Compound; Space group; Theory; Mean interatomic distance between oxygen and its 4 nearest neighbouring atoms [angstrom]
Mg3O2Se; Cc; HSE; 2.018